Formula	Symmetry	Case	Functional	Remark	Result
F on O's site in amorphous In-Ga-Zn oxide (In:Ga:Zn = 3:2:1)	-	at an O site originally bonded to Ga at 1.88 Å, Zn at 1.98 Å, In at 2.36 Å, In at 2.58 Å	hybrid DFT (HSE06)	a learned potential made the glass; not checked against measurements; one site in one model; includes a lasting rearrangement of the glass	charge-state transition level (+/-) under the CBM -0.60 eV
antiparallel bilayer of boron phosphide on WS2 in AbA Cb stacking	-	sites lettered from the bottom, anions in capitals, strained to a common lattice	r2SCAN+rVV10	not checked against measurements	energy relative to AbA Ba stacking -24.63 meV per unit cell; van der Waals gap (distance between facing atomic planes) 3.386 Å; electrostatic potential of the top vacuum region relative to the bottom one 189.4 mV; ω_shear (rigid layers) 27.5 1/cm; rigid-layer breathing mode frequency 54.4 1/cm; net electron gain of the top layer from the bottom layer -7.88 ×10¹² cm⁻²
asymmetric 52.2° grain boundary (3 -4 0)/(2 -11 10) (Σ75) in fcc Ag	-	-	r2SCAN + Landauer transport	this method missed its lab check; a form of nearly equal energy has another resistance; a lower structure may exist; may depend on the cell's size; may not be converged	RA product 0.181 fΩ m²; electron reflection coefficient R (mean), (3 -4 0) side incidence 14.2 %; electron reflection coefficient R (mean), (2 -11 10) side incidence 13.9 %; ballistic Landauer conductance per unit area 0.7756 ×10¹⁵ S/m²
aqueous conversion of [Ti(C2H5O2)(OH)3] (distorted trigonal bipyramidal, singlet, ligand bound by 1 alcohol O and 1 alcohol OH, protonated at coordinated alcohol O) to [Ti(C2H5O2)(OH)3(H2O)] (octahedral, singlet, ligand bound by 1 alcohol O and 1 alcohol OH, protonated at coordinated alcohol O)	-	balanced by liquid water; ligand, in any protonation state: ethylene glycol	ωB97M-V/SMD//B3LYP-D4 with no outer waters	not checked against measurements	ΔG° at 25 °C 16.0 kJ/mol
Mo(110)-(2×1) with 0.5 ML of O in threefold hollow sites	-	C atom (in C4H10Al; bonded to 2 H, C and Al; one of 2 alike) of reacted AlEt3 (split into C4H10Al (on O) and C2H5 (on Mo)), coverage 0.89 per nm²	r2SCAN ΔSCF on r2SCAN+rVV10 geometries	not checked against measurements; other products may be lower	core-level C 1s binding-energy shift (relative to C bonded to 2 H, C and Al in gaseous AlEt3, after adding the adsorbate-free surface's work function) -1.11 eV; initial-state part of the C 1s shift (relative to C bonded to 2 H, C and Al in gaseous AlEt3, after adding the adsorbate-free surface's work function) 0.69 eV; final-state (screening) part of the C 1s shift (relative to C bonded to 2 H, C and Al in gaseous AlEt3, after adding the adsorbate-free surface's work function) -1.80 eV
interstitial H at the coincidence interface of tetragonal MoSi2(110) with Ti-terminated TiN(111)	-	one solute atom per 0.71 nm², matched at 4:9 surface cells, rotated by 0.1°, TiN strained by 0.9% and 0.6%	RPBE	not checked against measurements; an idealized interface, with no sites tried inside the TiN	segregation energy at the most stable site, relative to an interstitial site in bulk MoSi2 (negative = favourable) -1.28 eV
cubic BeSe	F-43m	1/6[11-2](111) slip, in the glide set	PBEsol on r2SCAN geometries	not checked against measurements	unstable stacking energy, atoms relaxed only perpendicular to the fault plane 1059 mJ/m²; generalized stacking fault energy (GSFE) at the end of the slip path, relaxed only normal to the fault plane 26.7 mJ/m²
a-SiO2 (4.1 OH/nm²)	-	reaction O-H* + MoCl5 → O-MoCl4* + HCl at a full inhibitor layer of acetic acid (bound by AcOH + OH* → C2H3O2* + H2O; 3.4 per nm²), 1.45 nm² cell	r2SCAN+rVV10	one patch of a glass that a learned potential made; the slab has a lower form	reacting H–Cl bond distance at the saddle point 1.45 Å; reacting Mo–O bond distance at the saddle point 2.06 Å; reacting O–H bond distance at the saddle point 1.34 Å; reacting Mo–Cl bond distance at the saddle point 2.66 Å